Calculations on Al substituting for Hf in a Mo(110)/monoclinic HfO$_{2}$(010)/Mo(110) stack (interface #1, 8.2 Å from the electrode's outermost atomic layer, in the monoclinic phase of HfO$_{2}$, CN = 7 (O), 9.4×10¹³/cm²) with LAK (remark: one site in one model; not checked against measurements) yield a defect formation energy, Fermi level at that of the electrode, fcc Al and hcp Hf references of 2.23 eV.